Calculated properties

## Y₄Ru₃Ni (space group #139)
PBEsol results
compression modulus: 117 GPa

## ordered LaZnSi₀.₅Ge₀.₅ (space group #20)
MACE-MPA-0 (machine-learned potential) results
compression modulus: 68 GPa

## MgHfZrAg (space group #99)
MACE-MPA-0 (machine-learned potential) results
compression modulus: 74 GPa

## InSe₂ (space group #12)
rVV10 results
compression modulus: 34 GPa

## Y₈GaSe₄S₃ (space group #166)
HSE06 results
compression modulus: 81 GPa

## Ru3CoRh2Al6 (space group Cmmm)
r2SCAN results
compression modulus: 213 GPa

## cobalt phosphoselenide (space group #29)
PBEsol results
compression modulus: 159 GPa

## SrIrCoO₆ (space group #149)
SG4 results
compression modulus: 103 GPa